DFT results

Within r²SCAN+rVV10, Sn4Sb3 (space group R-3m, no. 166) is found to have a calculated energy band gap of 0.00 eV.
B2 ScIr (space group Pm-3m) (pair: Ir Sc) was studied in PET-MAD, in a cluster expansion on structures that the potential relaxed and DFT didn't (remark: or higher), where its critical temperature for disordering predicted by a machine-learned interatomic potential's cluster expansion equals 4000 K and its temperature of complete disorder from a cluster expansion fitted to a machine-learned potential equals 4000 K.
Within r²SCAN, for the best-conducting or the mean polarisation, CaCo2B2 (space group Fddd) (remark: above a zero of ε1 at 0.30 eV that is too damped to count) is found to have a lowest plasmon energy (best-conducting or mean polarization) of 13.09 eV.
Within r²SCAN+rVV10, CaZnBr4 (space group I41/a) is found to have a calculated energy band gap of 3.96 eV.
Within r²SCAN, Zr5SiSb3 (space group P63/mcm, no. 193) is found to have a magnetic moment of 0.00 Bohr magnetons per atom.
L12 HfAl3 was studied in anisotropic Eliashberg theory in PBEsol, where its superconducting critical temperature Tc (anisotropic Migdal–Eliashberg) equals 0.2 K.
Within r²SCAN+rVV10, LaSe2 (space group P21/c, no. 14) is found to have a magnetic moment of 0.00 Bohr magnetons per atom.
Within r²SCAN, for one domain at 0 K, NaAlSiS4 (space group I-4, no. 82) is found to have an absolute c-axis piezoelectric strain coefficient d33 of 0.0 pC/N.